DFT results

HSE06 on r²SCAN geometries gives an O atom (bonded to 2 Ga and 1 Zn; 2.74 Å from the defect) at an O vacancy holding one H (charge -1; as H on metal; the missing O was bonded to 1 In and 2 Ga; nearest metals Ga at 1.5 Å, Zn at 1.6 Å, Zn at 2.3 Å, Ga at 2.5 Å and Ga at 3.0 Å) in amorphous-phase InGaZnO₄ (remark: such values missed their lab check; a learned potential made the glass; metals trap two of the electrons, and in HSE06 such forms are almost never as stable as charge +1) a quadrupole coupling C_Q of ¹⁷O of 4.27 MHz. GGA-PBEsol gives a single Ag adatom on 1 ML pseudomorphic Ag/W(110) (remark: not checked against measurements; the clean slab's structure differs between functionals; the added element's arrangement is assumed) a hopping diffusion barrier in the easiest direction of 0.250 eV. HSE gives a Ge dangling bond (backed by three Ge) near the interface of GeO2 on Ge(001) (1.5 Å into the Ge from interface 2, total charge +1, reaction: Ge-H + H in a bond of the channel → bare Ge + H2) (remark: one path at one site in one model; the reactants have a lower arrangement; not checked against measurements) a forward barrier of 0.79 eV and a reaction energy (final less initial state) of 0.07 eV. HSE06 on r²SCAN+rVV10 geometries gives tetragonal (P42/nmc) Hf0.5Zr0.5O2 with Co on 9.38% of the cation sites and compensating vacancies on 4.69% of the O sites (stress-free, one quasi-random Zr15Hf14Co3O61 cell) (remark: not checked against measurements) a highest filled level relative to the polar Pca21 phase's (aligned at the anions) of -0.09 eV and a lowest empty level relative to the polar Pca21 phase's (aligned at the anions) of 0.61 eV. r²SCAN gives a stack of amorphous Al₂O₃ between TiN(001) electrodes with 5.2 extra O atoms/nm² (IF2) (remark: one small model of the interface; the same calculation in HSE06 failed its lab check) an electron barrier from the Fermi level to the oxide's CBM of 1.98 eV. transition-state theory on rev-vdW-DF2//r²SCAN+rVV10 (no better than guessing on published processes) gives the initial uptake of HfCl4 after the inhibitor butylphosphonic acid (100 Pa; a full layer wherever it stays) on Cu(111) (clean) vs. a-TiO₂ (4.1 OH nm⁻²) (gas-phase precursor at a pressure of 10 Pa) (remark: this method missed its lab check on sticking probabilities; first steps on ideal surfaces, not a film's selectivity; one patch of a glass that a learned potential made; the limits are for a further step that takes 1 s or no time; this approach missed its lab check on selectivity; uptake on Cu(111) is rough; uptake on TiO2 may be too high) a lower limit of log10 of the uptake rate on Cu(111) over that on TiO2 (150 °C) of -19.6, a lower limit of log10 of the uptake rate on Cu(111) over that on TiO2 (250 °C) of -19.0, a upper limit of log10 of the uptake rate on Cu(111) over that on TiO2 (150 °C) of -13.1 and a upper limit of log10 of the uptake rate on Cu(111) over that on TiO2 (250 °C) of -11.2. r²SCAN predicts that the complex formed by a germanium substitutional on aluminum and a silicon substitutional on aluminum (Ge_Al–Si_Al) in AlN (most stable geometry for each charge state) (remark: not checked against measurements) has a relaxation volume (charge -2, Fermi level at the valence band top) of 11.7 Å³, a relaxation volume (charge -2, Fermi level at the conduction band bottom) of -1.8 Å³, a slope of the formation energy with tensile biaxial strain in the (001) plane (charge -2, Fermi level at the valence band top) of -285 meV/%, a slope of the formation energy with tensile strain under uniaxial stress along [100] (charge -2, Fermi level at the valence band top, minimum over orientations) of -113 meV/% and a slope of the formation energy with tensile strain under uniaxial stress along [100] (charge -2, Fermi level at the valence band top, maximum over orientations) of -79 meV/%. DD-r²SCAN gives P on Si's site in HfSiO4 (I41/amd) (net spin 1 μB at charge 0 and 0 μB at charge -1) (remark: one charge is never the lowest (negative U); it has rearranged away from the named sites; such values missed their lab check) a vertical emission energy if radiative (electron capture at charge 0) of 0.40 eV, a vertical photoionization energy (electron release from charge -1) of 6.09 eV, a vertical emission energy if radiative (hole capture at charge -1) of 2.50 eV and a vertical photoionization energy (hole release from charge 0) of 8.19 eV. scalar-relativistic r²SCAN gives an isolated pair of neutral S and Cu atoms (lowest electronic state found, the interaction energy over the bare nuclei's repulsion) (remark: not checked against measurements) a screening function (0.2 Å apart) of 0.264, a screening function (0.25 Å apart) of 0.206, a screening function (0.3 Å apart) of 0.161, a screening function (0.35 Å apart) of 0.126, a screening function (0.4 Å apart) of 0.0998 and a screening function (0.45 Å apart) of 0.0808. r²SCAN + Boltzmann transport with a constant relaxation time gives half-Heusler MgPtSb (F-43m) (r2SCAN structure) (remark: this method missed its lab check on Hall coefficients for a constant mean free path) an ordinary weak-field Hall coefficient at 295 K (negative if electron-like) of 1.78 ×10⁻¹⁰ m³/C. transition-state theory on optB88-vdW//r²SCAN+rVV10 gives the reaction CoCp(CO)2 → Co(C5H5)(CO)* + CO* (CoCp(CO)2 = dicarbonyl(cyclopentadienyl)cobalt) at a full inhibitor layer of butanethiol (bound by BuSH → C4H9S* + ½ H2; 5.7 per nm²) on bare (0001) face of ruthenium (supercell area 1.57 nm², p_gas = 10 Pa) (remark: not checked against measurements; a spectator ligand has slipped on or left its metal; the inhibitors move aside, over an unknown barrier; the top may be a constrained point on the way into the layer; with estimated vibrations) a log10 of the rate constant of the reaction from the adsorbed state in s⁻¹ (250 °C) of -15.8. RPBE//r²SCAN+rVV10 gives initially bare Si0.5Ge0.5(100), with buckled dimers (p(2×2)), after adsorbing 0.8 HCl per nm² (1.23 nm^2 surface supercell) (remark: one random arrangement of the alloy; r2SCAN+rVV10 missed its lab check on level shifts) a shift of the vacuum level from the unmodified surface (against the potential deep in the slab) of 0.12 eV.